Computed values

crystal & space group & system & method & remark & result \\
\hline
rutile tin dioxide & - & tin-site yttrium (Y$_{Sn}$) & r2SCAN with HSE06 band edges & a further charge may be stable; this method missed its lab check & most positive stable charge state 0.00 e; minimum stable charge state -1 e \\
ZrO2 & P42/nmc & Ce on Zr's site & HSE06 & the carriers may be the host's own; a charge may not be stable; not checked against measurements & most positive stable charge state 2 e \\